TaSe2, sheet by PBE+SOC => DOS within ~0.2 eV of E<sub>F</sub> 0.741 states/eV per atom
Ca3Ag3PAs2 in P-6, +2.4% biaxial strain in the (0001) plane, other dimensions held by r²SCAN+D3(BJ)-ATM => calculated E<sub>gap</sub> 0.00 eV